Calculated properties

pyrochlore Pt2Lu2O7, -3.6% isotropic strain within the (111) plane / r²SCAN / E_onset (α = 10 μm⁻¹) 3.140 eV / index of refraction at 589 nm 2.831 / k at 589 nm 0.003 / index of refraction at 193 nm 1.950 / k at 193 nm 1.166
CdLi2SiS2Se2 (space group Pc) / MS2 (remark: doubtful: it includes the strain energy of another functional's geometry) / E − E(Fmm2 ordering) -2.844 meV per atom